formula & system & functional & remark & result \\
\hline
rock-salt MgO with 1 Li for Mg and 1 F for O in 16 formula units & lowest arrangement found, stress-free, space group I4mm, pseudocubic axes a ≤ b ≤ c & PBEsol on r2SCAN+rVV10 geometries & not checked against measurements & average Born effective charge of Mg along the a axis 1.96 e; average Mg Born charge Z* parallel to b 1.95 e; mean magnesium Born dynamical charge along c 1.95 e; average Born effective charge of Li along the a axis 0.98 e; average Li Born charge Z* parallel to b 1.10 e; mean lithium Born dynamical charge along c 1.10 e \\
periodic (111) heterostructure of alternating B1-phase MgO and BeO layers & 1 and 1 cation planes in turn, stress-free, space group R3, pseudocubic axes a ≤ b ≤ c & PBEsol on r2SCAN+rVV10 geometries & not checked against measurements; the rock-salt cell is probably only metastable; the structure is a saddle, not a minimum & average Born effective charge of Mg along the a axis 2.00 e; average Mg Born charge Z* parallel to b 2.00 e; mean magnesium Born dynamical charge along c 2.00 e; average Born effective charge of Be along the a axis 2.07 e; average Be Born charge Z* parallel to b 2.07 e; mean beryllium Born dynamical charge along c 2.07 e \\